Calculated properties

gas-phase reaction Ag(iPr-amd) + H2O → Ag(OH) + HiPr-amd, iPr-amd: N,N'-diisopropylacetamidinato by ωB97M-V//PBE0-D3(BJ) (remark: not checked against measurements) → 298 K reaction enthalpy 54.5 kJ/mol, Gibbs free energy of reaction at 298 K and 1 bar 47 kJ/mol, Gibbs free energy of reaction at 500 K and 1 bar 41 kJ/mol, Gibbs free energy of reaction at 700 K and 1 bar 35 kJ/mol
the gas-phase reaction Hf(CH3O)(MeCp)2(CH3) + HOSiH2OSiH2OH → Hf(OSiH2OSiH2OH)(CH3O)(MeCp)2 + CH4, second reactant: a molecular model of a pair of neighbouring silanols; surface modeled: silica by r²SCAN-D4//ωB97X-D3(BJ) (remark: not checked against measurements) → ΔH<sub>r</sub>(T = 298 K) -218.6 kJ/mol
addition reaction RuO<sub>4</sub> + CH<sub>3</sub>OH → RuO<sub>2</sub>(OHCH<sub>2</sub>O)(OH) in the gas phase by PW6B95-D3(BJ)//ωB97X-D3(BJ) (remark: not checked against measurements) → ΔH<sub>r</sub>(T = 298 K) -214.1 kJ/mol
gas-phase abstraction Ni(dmap)2 + OH → Ni(CH3N(CH3)CH2C(CH3)O)(dmap) + H2O, dmap: 1-dimethylamino-2-propoxide by ωB97M-V//ωB97X-D3(BJ) (remark: this method missed its lab check on transition metals' reaction enthalpies) → ΔH<sub>r</sub>(T = 298 K) -152.1 kJ/mol, reaction Gibbs energy Δ<sub>r</sub>G at 100 °C and 1 bar -170.7 kJ/mol, reaction Gibbs energy Δ<sub>r</sub>G at 200 °C and 1 bar -175.0 kJ/mol, reaction Gibbs energy Δ<sub>r</sub>G at 300 °C and 1 bar -179.1 kJ/mol, reaction Gibbs energy Δ<sub>r</sub>G at 400 °C and 1 bar -183.1 kJ/mol
gas-phase reaction Mg(thd)2 + HF → MgF(thd) + Hthd, thd: 2,2,6,6-tetramethyl-3,5-heptanedionato by ωB97M-V//PBE0-D3(BJ) (remark: not checked against measurements) → 298 K reaction enthalpy 71.8 kJ/mol, Gibbs free energy of reaction at 298 K and 1 bar 53 kJ/mol, Gibbs free energy of reaction at 500 K and 1 bar 39 kJ/mol, Gibbs free energy of reaction at 700 K and 1 bar 25 kJ/mol
the gas-phase reaction Al(CH3CH(CH2)CH3)2I → AlH(CH3CH(CH2)CH3)I + CH3C(CH2)CH3 by r²SCAN+rVV10//PBE0-D3(BJ) (remark: the same calculation in ωB97M-V missed its lab check) → ΔH<sub>r</sub>(T = 298 K) 114.1 kJ/mol
gas-phase protolysis SiH3N(CH3)2 + HCOOH → SiH2(N(CH3)2)(OCHO) + H2 by r²SCAN-D4//ωB97X-D3(BJ) → ΔH<sub>r</sub>(T = 298 K) -103.0 kJ/mol
gas-phase reaction MoO2Br2 + SiH3OH → MoO2(OSiH3)Br + HBr, second reactant: a molecular model of a lone silanol, in its smallest model; surface modeled: silica by ωB97M-V//ωB97X-D3(BJ) (remark: not checked against measurements) → ΔH<sub>r</sub>(T = 298 K) 0.6 kJ/mol, reaction Gibbs energy Δ<sub>r</sub>G at 100 °C and 1 bar 3.7 kJ/mol, reaction Gibbs energy Δ<sub>r</sub>G at 200 °C and 1 bar 5.3 kJ/mol, reaction Gibbs energy Δ<sub>r</sub>G at 300 °C and 1 bar 7.0 kJ/mol, reaction Gibbs energy Δ<sub>r</sub>G at 400 °C and 1 bar 8.7 kJ/mol